1. F interstitial in amorphous In-Ga-Zn-O (In:Ga:Zn = 2:2:1), site of a twofold-coordinated fluoride anion at charge -1, F–Ga distances of 1.96 and 2.15 Å, Fermi energy at the conduction band edge, with respect to ½F2: DD-PBE0 (remark: a learned potential made the glass; not checked against measurements; one site in one model) ΔEf (charge -1) -3.22 eV
2. the gas-phase dissociative electron attachment e⁻ + C2F5CH=CH2 → CF3CFCHCH2⁻ + F, parent molecule: 3,3,4,4,4-pentafluoro-1-butene: r2SCAN-D4//ωB97X-D3(BJ) (remark: not checked against measurements) reaction threshold energy from thermochemistry at 0 K 2.79 eV
3. wurtzite AlN with Be on 4.17% of the cation sites and Hf on 4.17% of the cation sites, stress-free, one quasi-random Al44Be2Hf2N48 cell: r2SCAN+rVV10 ECN of N 4.0, average length of bonds to N 1.892 angstrom
4. beta-Si3N4 (P63/m), O on N's site next to P on Si's site, charge -1, spin 1/2, on the N site with 3 Si at a mean 1.73 Å, about C1 symmetry, nucleus: O with 2 Si at 1.63 Å, part of the defect, 3.57 Å from the atom with the most spin: DD-PBE0 on HSE06 geometries (remark: this charge is never the stable one) isotropic part of the ¹⁷O hyperfine tensor -0.73 MHz, anisotropic ¹⁷O hyperfine coupling constant b (A∥ = a + 2b) -0.20 MHz, ¹⁷O quadrupole coupling constant -5.71 MHz, Voronoi spin population of the atom 0.001 electrons
5. Cl/Si(100)-(2×1) with Cl-Si-Si-Cl dimers, etch step (*Si)2(*SiCl)Si• + FNO(g) → (*Si)2(*SiCl)SiF + NO(g) (the dangling bond taking F from FNO), simulation box with 1.18 nm² in-plane area: rev-vdW-DF2//r2SCAN+rVV10 (remark: r2SCAN+rVV10 missed its lab check on barriers; no saddle was found; semilocal DFT tends to lower or remove radicals' barriers) overall energy barrier (largest increase from any state to a subsequent one, including desorption) 0.11 eV
6. surface-bound MoF5 on silicon-terminated Mo5Si3(110): optB88-vdW//rev-vdW-DF2 (remark: the same calculation in rev-vdW-DF2 missed its lab check on binding energies; some starts fell apart, so it may be short-lived) harmonic Gibbs free energy of adsorption at 10 Pa and 200 °C -1.19 eV, harmonic Gibbs free energy of adsorption at 10 Pa and 300 °C -0.88 eV, harmonic Gibbs free energy of adsorption at 10 Pa and 400 °C -0.58 eV
7. strained SiO2 etching by OH⁻(aq) (ring cluster Si(OH)2O(SiH2O)2, Si-O bond broken at Si(OH)2-O), associative pathway, 3 additional explicit waters, etchant concentration 1 mol/L: ωB97M-V/C-PCM//B3LYP-D4 (remark: this method missed its lab check; the change with temperature is unreliable) decadic logarithm of the Eyring–Polanyi rate per bond in s⁻¹ at 80 °C with etchant at 1 mol dm⁻³ 4.6
8. threefold-coordinated As atom (two Ga neighbors, one Al neighbor, one dangling bond) near the Al2O3/As-terminated GaAs(001) interface, 1.0 Å into the GaAs from interface 2, the lower As-terminated (001) face of GaAs against Al2O3, total charge 0, reaction: As-H → bare As + H in a nearby bond: r2SCAN + harmonic transition-state theory (remark: one path at one site in one model; the bonds that change differ from those named; the products have a lower arrangement; only H's modes are counted; no tunnelling; not checked against measurements) KIE (kH/kD) of the reverse reaction at 125 °C 2.2, KIE (kH/kD) of the reverse reaction at 400 °C 1.8
9. gas-phase reaction WO2F2 → WOF2 + O: RPBE//PBE0-D3(BJ) (remark: not checked against measurements) ΔH_rxn at 298 K 698.4 kJ mol⁻¹
10. clean Ir(111) surface, Cl atom (bonded to Hf) of intact adsorbed HfCl4, 0.98 nm⁻² coverage: r2SCAN on r2SCAN+rVV10 geometries (remark: a charge-transfer final state, so the main line may lie higher) Cl Bader charge (core-hole state, incl. hole charge) 0.05 e, Bader electrons gained by the adsorbate upon core-hole creation (overestimates the charge transfer) 0.63
11. gaseous BBr2(SH), name: dibromo(sulfanyl)borane: B2GP-PLYP-D3(BJ)//ωB97X-D3(BJ) (remark: not checked against measurements) vertical ionization energy 10.31 eV, adiabatic IP 10.01 eV, adiabatic EA 0.46 eV, anion vertical electron detachment energy (VEDE) 1.81 eV
12. Ge(100)-(2×1), with one H on each dimer atom, band of the bend of GeH bonded to three Ge (4 modes per cell) at the reacting site before the step Ge-H* + HfCl4 → Ge-HfCl3* + HCl, 1.3 nm² cell: r2SCAN+rVV10 (remark: not checked against measurements; this method's intensities are noisy on Si and Ge, and weak ones by twofold or more) absolute IR intensity A per cell (E-field perpendicular to the surface) 1.3 km/mol